DFT results

We ran DFT-r2SCAN on SrPt3B [P4mm] and found that its atomic volume is 16.6 Å3/atom.
When tetragonal Ra2CuScO4 [No. 123] is calculated with DFT-HSE06, the atomic volume is 17.6 Å3/atom.